Simulation summary

Within r2SCAN, Mg at the Ru(0001)/Si-terminated 3C-SiC(111) coincidence interface (most open Ru site substituted (one solute per 0.76 nm²), 4:3 commensurate cells, misorientation 30°, SiC strains 1.4% and 1.4%) (remark: not checked against measurements; an idealized interface, with no sites tried inside the SiC) is found to have a segregation energy from a substitutional site in bulk Ru (negative if bound) of -1.19 eV. Within HISS + one-dimensional multiphonon theory with HSE06 coupling, a pair made of a B-on-Si substitution and a Mg-on-Si substitution in 4H-SiC in P6_3mc (both on k sites of Si, spin moment 2 μB in charge state +1 and 3 μB in charge state 0) (remark: the spin is unsure; a lower electronic state was found; the carrier changes its orbital on the way; from an extrapolated curve; such values missed their lab check badly, and real capture can be far faster) is found to have a direct multiphonon capture cross-section at 300 K (hole capture at charge 0) of 2.8e-15 cm². An O atom (bonded to 3 In and 1 Zn; 3.60 Å from the defect) at interstitial H (charge +1; as a hydroxyl; nearest metals Zn at 2.5 Å, In at 2.6 Å, In at 2.6 Å, Zn at 2.7 Å and In at 2.8 Å) in a-InZnO (In:Zn = 2:1) was studied in LAK on r2SCAN geometries (remark: such values missed their lab check; a learned potential made the glass), where its quadrupole coupling C_Q of ¹⁷O equals 2.80 MHz. Within LAK on r2SCAN geometries, an In atom (neighbours O at 2.02, 2.02, 2.13 and 2.17 Å; nearest metal Zn at 3.23 Å; 2.23 Å from the defect) at an O vacancy (charge +2; the missing O was bonded to 2 In and 2 Zn; nearest metals Zn at 2.1 Å, In at 2.2 Å, In at 2.4 Å, Zn at 3.1 Å and In at 3.8 Å) in amorphous In-Ga-Zn oxide (In:Ga:Zn = 3:1:1) (remark: such values missed their lab check, which had only other elements; a learned potential made the glass) is found to have a quadrupole coupling C_Q of ¹¹⁵In of -345 MHz and a field-gradient asymmetry η of 0.71. The recoil ejection of Cl from the surface of H-terminated Si0.5Ge0.5(100)-(2×1), one H per dimer atom, with Cl replacing H at 4.9 nm⁻² (PKA: outermost Cl with 1 Cl–Ge bond to the surface, direction: outward normal, cell: 1.22 nm², temperature: 0 K) was studied in HSE06 on r2SCAN geometries (remark: not checked against measurements), where its frozen-atom removal energy (to take neutral Cl far away with every atom frozen) equals 3.56 eV. An O atom (bonded to 4 In at 2.08 to 2.51 Å) in In2O3 in the amorphous state (quenched structure 6, no defects) was studied in HSE06 on r2SCAN geometries (remark: such values missed their lab check; a learned potential made the glass), where its quadrupole coupling C_Q of ¹⁷O equals 3.09 MHz. Na on Mg's site next to a vacancy of Mg in MgO in Fm-3m (charge 0, spin 3/2, about Cs symmetry, nucleus: O with 4 Mg at 2.02 to 2.17 Å and 1 Na at 2.25 Å, with the most spin, mean of 2 alike) was studied in HSE06, where its isotropic ¹⁷O hyperfine coupling a equals -13.7 MHz, its axial ¹⁷O hyperfine coupling b (A∥ = a + 2b) equals -39.3 MHz, its quadrupole coupling eQVzz/h of ¹⁷O equals -15.3 MHz, its field-gradient asymmetry η equals 0.08, its net spin on the atom (in its Voronoi cell) equals 0.804 electrons and its net s spin on the atom (in its PAW sphere) equals 0.011 electrons. Within ωB97M(2) with measured sublimation enthalpies and rev-vdW-DF2's formation energy of the solid, the reaction 1/2 [Cu(iPr-amd)]2(g) + 7/2 [AlH(CH3)2]2(g) → CuAl2(s) + Al(iPr-amd)(CH3)2(g) + 4 Al(CH3)3(g) + 7/2 H2(g) (iPr-amd: N,N'-diisopropylacetamidinate) (remark: the same calculation in ωB97M-V missed its lab check) is found to have a reaction enthalpy at 298 K of 0.05 eV. An O atom (in C5H14OSbSiTe; bonded to C and Sb; accepting an H bond from O) of the adsorbed product of the step O-Sb(OEt)2* + Te(SiMe3)2 → O-Sb(OEt)(Te(SiMe3))* + SiMe3(OEt) (earlier: Sb(OEt)3 binds at O-H and loses OEt as EtOH) on (101) face of alpha-cristobalite SiO2 carrying 4.9 hydroxyls per square nanometre as single silanols (at a coverage of 0.61/nm²) was studied in r2SCAN on r2SCAN+rVV10 geometries (remark: the product may have lower forms; less sure, as electrons probably drifted into a level that the hole pulls down), where its Bader charge of O (with the core hole, counting its charge) equals -0.71 e and its adsorbate's gain of Bader electrons with the core hole (which overstates the charge transfer) equals 0.13. Within HSE06-D3(BJ)//r2SCAN+rVV10, the reaction Si2H6(g) → SiH3* + SiH3* (dissociative adsorption; SiH3 goes to the Al adatom and SiH3 to the Al rest atom) at an adatom and the nearest rest atom (bare Al and bare Al) on clean (0001) surface of AlN with aluminum adatoms in a 2×2 pattern (lateral cell size 1.00 nm²) (remark: r2SCAN+rVV10 missed its lab check on barriers; one fragment hasn't reached its own site; other bonds change too; the product isn't quite the equation's; the saddle may be that of another motion) is found to have a reverse barrier of 1.10 eV. an isolated Au adatom at the B-type step (triangular microfacet) on Pt(111) was studied in RPBE (remark: the same calculation in r2SCAN+rVV10 missed its lab check on barriers; the program warned about an electronic state), where its hopping barrier on the upper terrace equals 0.129 eV, its hopping barrier along the step's foot equals 0.328 eV, its barrier for descending the step by a hop, from its upper edge equals 0.219 eV and its Ehrlich-Schwoebel barrier by a hop (descent saddle less terrace saddle) equals -0.089 eV. Within RPBE//rev-vdW-DF2, the reaction CHCO* → CH* + CO* on Al/Ru-terminated RuAl(110) (remark: not checked against measurements) is found to have a reaction energy (each species adsorbed separately) of -1.50 eV. TaAl3 in I4/mmm (D0₂₂, ideal tension in [100], relaxed transverse and shear stresses) was studied in RPBE, where its true tensile stress (at 1% tensile strain) equals 2.00 GPa, its true tensile stress (at 2.5% tensile strain) equals 4.91 GPa, its true tensile stress (at 5% tensile strain) equals 9.48 GPa, its true tensile stress (at 7.5% tensile strain) equals 13.5 GPa, its true tensile stress (at 10% tensile strain) equals 16.8 GPa and its true tensile stress (at 12.5% tensile strain) equals 19.1 GPa. a Ge dangling bond (backed by two Ge and one Si) with added Cl near the interface of SiO2 on relaxed Si0.25Ge0.75(001) (at a depth of 0.5 Å in the Si0.25Ge0.75 from interface 2) was studied in HISS (remark: one site in one model; the site was built around H, so may be tight; a lower structure may be missing; not checked against measurements), where its passivation reaction energy (negative if exothermic) exchanging atoms with Cl2 molecules (Fermi level at mid-gap of Si0.25Ge0.75) equals -2.17 eV and its passivation reaction energy (negative if exothermic) from HCl, releasing 1/2 H2 (Fermi level at mid-gap of Si0.25Ge0.75) equals -1.15 eV. Within HSE06 on r2SCAN geometries, an H atom (neighbours In at 1.74 Å (which has 5 O); nearest O at 2.46 and 2.51 Å) at an O vacancy holding one H (charge -1; as H on metal; the missing O was bonded to 1 In, 1 Ga and 1 Zn; nearest metals Zn at 1.7 Å, Ga at 1.7 Å, In at 2.3 Å, In at 2.8 Å and Zn at 3.2 Å) in a-InGaZnO (In:Ga:Zn = 2:1:3) (remark: such values missed their lab check, which had only other elements; a learned potential made the glass; it may ionize in a larger cell; metals trap two of the electrons, and in HSE06 such forms are almost never as stable as charge +1) is found to have a quadrupole coupling C_Q of ²H of 0.062 MHz and a field-gradient asymmetry η of 0.06. Within r2SCAN ΔSCF on HSE06 geometries, an N atom (bonded to 4 Si at 1.80 to 1.92 Å; 4.2 Å from the defect's centre; 1.0 Å into the amorphous SiO2 from the interface at the Si face (0001) of 4H-SiC) at an O vacancy (charge +2; 3.9 Å into the amorphous SiO2 from the interface at the Si face (0001) of 4H-SiC) in a stack of nitrided SiO2 on the polar faces of 4H-SiC (remark: atoms' shifts narrowly missed their lab check; one small model of the interface; not converged with the cell's size) is found to have a core-level N 1s binding-energy shift (relative to the same atom without the defect) of 2.34 eV. the reactant complex of the gas-phase protolysis BBr3 + CH3C(O)OH → BBr2OC(CH3)(O) + HBr (singlet) was studied in r2SCAN-D4//ωB97X-D3(BJ) (remark: not checked against measurements), where its enthalpy at 298 K relative to the separated reactants equals -64.6 kJ/mol. the dissociation of surface-bound SiH3OC(CH3)(CHC(CH3)(O)) into surface-bound acetylacetonate (acac) and SiH3 on Ni/Si-terminated NiSi(010) (axes b < a < c) (acac: acetylacetonate) was studied in harmonic transition-state theory on RPBE//rev-vdW-DF2 (remark: a pose with a barely broken bond is lower), where its log10 of the backward rate constant in s⁻¹ (300 °C, per site at unit coverages) equals 2.8. the gas-phase dissociative electron attachment e⁻ + V(vinyl)4 → V(vinyl)3⁻ (rearranged) + C2H3 was studied in ωB97M-V//ωB97X-D3(BJ) (remark: not checked against measurements), where its thermochemical threshold energy at 0 K equals 0.86 eV. Within r2SCAN on r2SCAN+rVV10 geometries, a surface Ti atom (bonded to 5 N, and to Si of the adsorbate; level with the adsorbate-free surface's top heavy atom) beside reacted SiMe2Cl2 (split into C2H6ClSi (on Ti) and Cl (on Ti)) on TiN(100) (clean surface) (at a coverage of 0.86/nm²) (remark: other products may be lower) is found to have a Bader charge of Ti (ground state) of 1.79 e and a Bader charge of Ti (with the core hole, counting its charge) of 1.41 e. An O atom (bonded to 2 Ga at 1.84 Å) in amorphous In-Ga-Zn oxide (In:Ga:Zn = 2:3:1) (defect-free, quenched sample 7) was studied in r2SCAN (remark: such values missed their lab check; a learned potential made the glass), where its quadrupole coupling C_Q of ¹⁷O equals 4.97 MHz and its field-gradient asymmetry η equals 0.68. Within r2SCAN+rVV10 on rescaled r2SCAN geometries, Cl_i diffusion in RuO2 in P4_2/mnm (at the energy minimum Cl displaces one O atom and sits on its lattice site) (remark: not checked against measurements; run without spin, though r2SCAN would give the crystal moments; an unconverged hop may be higher; reaching this path from the most stable site may cost more) is found to have a migration barrier for diffusion in three dimensions (without zero-point energy) of 0.89 eV and a migration barrier for diffusion in three dimensions (with zero-point energy from r2SCAN) of 0.88 eV. The reaction O-H* + Zr(NMe2)4 → O-Zr(NMe2)3* + HNMe2 (first ligand exchange) on Si(100)-(2×1), with one OH and one H on each dimer, and every OH on the same side of the row (1.18 nm² cell) was studied in HSE06-D3(BJ)//r2SCAN+rVV10 (remark: r2SCAN+rVV10 missed its lab check on barriers; no saddle was found; other bonds change too; the barrier from the intact adsorbed state is unknown), where its overall barrier (largest rise from any state to a later one, desorption included) equals 1.17 eV. Within transition-state theory on RPBE with r2SCAN+rVV10's prefactor, a single Ni atom adsorbed on the Au(111) surface at a biaxial tensile strain of 3% (remark: not checked against measurements; functionals disagree on its spin; only a scale, as the barrier is under 3 kT) is found to have a rate per path of hopping in the easiest direction (250 °C) of 3.4e+11 s⁻¹ and a rate per path of hopping in the easiest direction (400 °C) of 5.9e+11 s⁻¹.